First-principles data

* ordered Sr$_{0.25}$Ca$_{0.75}$Pb$_3$ (space group Im$\bar{3}$m, cubic): DFT (PBEsol) (remark: doubtful: it includes the strain energy of another functional's geometry) E$_{form}$ -0.36 eV/atom